Task: estimate the DFT-r2SCAN result for Al2SnTe [I-42d].
Answer: K0 47 GPa

Task: estimate the DFT-r2SCAN result for YbPt2AuB [P4mm].
Answer: K0 163 GPa

Q: What does DFT-r2SCAN give for ScHf2Ir2PtSnBiTe [Imm2]?
A: The K0 is 141 GPa.

Task: estimate the r2SCAN+rVV10 result for TlAg3In2S6 [C222].
Answer: K0 61 GPa

Q: What does r2SCAN+rVV10 give for Sn11As4 [F-43m]?
A: The K0 is 40 GPa.

Q: What does DFT-r2SCAN give for Pb4MgS5 [I4/m]?
A: The K0 is 53 GPa.

Q: What does DFT-r2SCAN give for ScAu3 [I4/mmm]?
A: The K0 is 136 GPa.

Q: What does r2SCAN+rVV10 give for Tl4BaTe7 [C2]?
A: The K0 is 22 GPa.